BaZnO2 (space group Cmcm), -0.5% biaxial strain in the (001) plane by PBEsol -> total energy per atom referenced to zero strain 0.729 meV per atom, mean in-plane stress (negative in compression) -1.170 GPa
WFe3Si2 (space group P4/mmm) by HSE03 -> V/N 11 A^3/atom
Sb3Te2 (space group R-3m) by r²SCAN -> V/N 32 A^3/atom
InGa3Al2N6 (space group Pmm2) by PBEsol -> longitudinal acoustic velocity (polycrystalline average) 7.527 km s⁻¹, polycrystalline transverse sound velocity 4.211 km s⁻¹, Debye temperature from elastic wave velocities 615.4 K
BaMg (space group Cmcm) by optB88-vdW -> calculated bandgap energy 0.0 eV
YZnSn2 (space group P4/nmm), +1% biaxial strain in the (001) plane by r²SCAN+SOC -> V/N 23 A^3/atom
ZnAsI (space group Cmcm) by LDA -> V/N 28 A^3/atom
Hf4MoPd (space group P4/mmm), on the lattice of Ti4MoPd by r²SCAN -> calculated bandgap energy 0.0 eV
β-beryllium oxide by PBEsol -> wavenumber of the lowest-lying optical phonon at the Brillouin zone centre (negative if imaginary) 180.9 1/cm, isotropic average of the lattice thermal conductivity tensor at room temperature 211.5 W/mK, in-plane (⊥ c) lattice thermal conductivity at room temperature 167.5 W/mK, c-axis κ_lat at room temperature 299.6 W/mK, mean phonon thermal conductivity κph at room temperature, excluding phonon-isotope scattering 213.6 W/mK [experimental value: BeO (bromellite, P63mc): thermal conductivity 370 W/(m K) (in the basal plane); BeO (wurtzite, P63mc): thermal conductivity 250 W/(m K) (ceramic)]
MgCd5Se6 (space group C222) by r²SCAN -> V/N 28 A^3/atom
AuIrSe2 (space group R-3m) by PBEsol -> V/N 22 A^3/atom
Ta3Ru (space group Pm-3n), on the lattice of Mo3Ru by HSE06 -> N(E) within ~0.2 eV of EF 0.439 states/eV per atom